First-principles data

Compound  Space group  Theory  Result
Y6Pt2N  P2_1/c  r²SCAN  partial DOS of Y 4d states at EF per eV and Y atom 1.18; partial DOS of Pt 5d states at EF per eV and Pt atom 0.18; partial DOS of N 2p states at EF per eV and N atom 0.083
Rh4ZnAl5  P4/mmm  r²SCAN  partial DOS of Rh 4d states at EF per eV and Rh atom 0.38; partial DOS of Zn 3d states at EF per eV and Zn atom 0.016; partial DOS of Al 3p states at EF per eV and Al atom 0.18
La11Fe4Ge6  C2/m  r²SCAN  partial DOS of La 5d states at EF per eV and La atom 0.44; partial DOS of La 4f states at EF per eV and La atom 0.048; partial DOS of Fe 3d states at EF per eV and Fe atom 0.46; partial DOS of Ge 4s states at EF per eV and Ge atom 0.006; partial DOS of Ge 4p states at EF per eV and Ge atom 0.15
CeMg2Rh3  P-3m1  r²SCAN  partial DOS of Ce 5d states at EF per eV and Ce atom 0.36; partial DOS of Ce 4f states at EF per eV and Ce atom 0.59; partial DOS of Rh 4d states at EF per eV and Rh atom 0.17
MgPd9Cu2  P4/mmm  r²SCAN  partial DOS of Pd 4d states at EF per eV and Pd atom 1.14; partial DOS of Cu 3d states at EF per eV and Cu atom 0.16
HfZrCu2Si4  P4mm  r²SCAN  partial DOS of Hf 5d states at EF per eV and Hf atom 0.64; partial DOS of Zr 4d states at EF per eV and Zr atom 0.71; partial DOS of Cu 3d states at EF per eV and Cu atom 0.13; partial DOS of Si 3p states at EF per eV and Si atom 0.24
Cu5Ag  Pmmm  r²SCAN  partial DOS of Cu 3d states at EF per eV and Cu atom 0.096; partial DOS of Ag 4d states at EF per eV and Ag atom 0.049
Ti2Rh5Al  Pbam  r²SCAN  partial DOS of Ti 3d states at EF per eV and Ti atom 0.31; partial DOS of Rh 4d states at EF per eV and Rh atom 0.62; partial DOS of Al 3p states at EF per eV and Al atom 0.19